Computed values

At the r2SCAN meta-GGA level, Mo2GaC MAX phase (P63/mmc) (+1.5% biaxial strain in the (0001) plane) shows a density of states within about 0.2 eV of the Fermi energy of 0.532 states/eV per atom.

At the GGA-PBEsol level, BaCaSi4 (C2221) (+1.5% biaxial strain in the (010) plane) shows a largest Ba–ligand distance in the first coordination shell of 4.035 Å and a strain perpendicular to the (010) plane of -0.770 %.

At the GGA-PBE level, AgRuOS (R3m) shows a formation enthalpy of -0.19 eV atom⁻¹.

At the PET-OMat-S (machine-learned potential) level, mohite (Cu2SnS3) (+2% biaxial strain in the (001) plane, other dimensions held) shows an elastic strain energy of 7.383 meV per atom and an average of the two in-plane principal stresses (tension taken as positive) of 2.764 GPa.